4H-SiC(0001) with H on all other sites, reaction C2H2(g) → C2H2* (addition to dangling bonds; one C atom bonds to each site) at two neighbouring top atoms (bare Si and bare Si), 0.98 nm² supercell; r2SCAN+rVV10; length of the new C-Si bond in the product (shorter of two): 1.90 Å; length of the new C-Si bond in the product (longer of two): 1.90 Å